Computed values

Task: estimate the r²SCAN+D3(BJ) result for V substituting for Mo in TaWMo2Se8 (Imm2) (1 in 4) (remark: doubtful: the cells may differ in a second way, such as a distortion that only some of them made, so their differences needn't come from the stated change).
Answer: ΔE_sub 0.1 eV

Task: estimate the GGA-PBEsol result for Zr substituting for Np in NpIn3 (Pm-3m) (1 in 8) (remark: doubtful).
Answer: ΔE_sub -1.2 eV

Task: estimate the SCAN+rVV10 result for a substitutional Zr impurity at the Ag site (Zr_Ag) (site 1 of 2) in Ag3PS4 (silver tetrathiophosphate) (Pmn21) (substitution level 1/12) (remark: doubtful: it includes the strain energy of another functional's geometry).
Answer: ΔE_sub -1.1 eV

Q: What does rMS-RPBEl give for a substitutional Ga impurity at the B site (Ga_B) in Pd5Cu5B2 (F-43m) (substitution level 1/4) (remark: doubtful: it includes the strain energy of another functional's geometry)?
A: The ΔE_sub is 0.1 eV.

Task: estimate the rVV10 result for a substitutional S impurity at the O site (S_O) (next to 1 Se and 2 V) in H2VSeO5 (P-1) (substitution level 1/20).
Answer: ΔE_sub 2.8 eV

Q: What does PET-OMat-S (machine-learned potential) give for a substitutional In impurity at the Cr site (In_Cr) in Cu4CrSe4 (I-42m) (substitution level 1/4)?
A: The ΔE_sub is 0.6 eV.

Task: estimate the SOGGA result for a substitutional Zr impurity at the Mo site (Zr_Mo) in Cr3Si-type Mo3Sn (substitution level 1/24).
Answer: ΔE_sub -0.8 eV

Task: estimate the rVV10 result for a substitutional Zn impurity at the Hf site (Zn_Hf) in CdI2-type hafnium disulphide (substitution level 1/9).
Answer: ΔE_sub 5.4 eV

Q: What does BEEF-vdW give for a substitutional Ni impurity at the Hf site (Ni_Hf) in cubic hafnium(IV) nitride (substitution level 1/12)?
A: The ΔE_sub is 7.0 eV.

Q: What does HSE06 give for a substitutional Ga impurity at the Fe site (Ga_Fe) in tetragonal diiron boride (substitution level 1/16) (remark: doubtful: it includes the strain energy of another functional's geometry)?
A: The ΔE_sub is 1.0 eV.

Q: What does HSE06 give for a substitutional Ta impurity at the Zr site (Ta_Zr) in a sheet of HfZrSnSe6 (substitution level 1/4) (remark: doubtful: it includes the strain energy of another functional's geometry)?
A: The ΔE_sub is 2.0 eV.

Task: estimate the r²SCAN result for a substitutional Ru impurity at the Ta site (Ru_Ta) (site 2 of 2) in anosovite-type tantalum(V) nitride (substitution level 1/18).
Answer: ΔE_sub 6.0 eV

Q: What does LDA give for As substituting for S (site 7 of 7) in MgZn6S7 (R3m) (1 in 21) (remark: doubtful: it includes the strain energy of another functional's geometry)?
A: The ΔE_sub is 3.7 eV.

Q: What does r²SCAN+SOC give for Cu substituting for Pd (8-fold site) in MgY2Pd3Al4 (P-4m2) (1 in 12) (remark: doubtful: it includes the strain energy of another functional's geometry)?
A: The ΔE_sub is 1.5 eV.

Task: estimate the r²SCAN result for a substitutional Te impurity at the I site (Te_I) in AgHgSI (P212121) (substitution level 1/8).
Answer: ΔE_sub 1.8 eV

Task: estimate the MACE-MPA-0 (machine-learned potential) result for a substitutional Ag impurity at the Sr site (Ag_Sr) in orthorhombic SrCuO2 (substitution level 1/8).
Answer: ΔE_sub 5.6 eV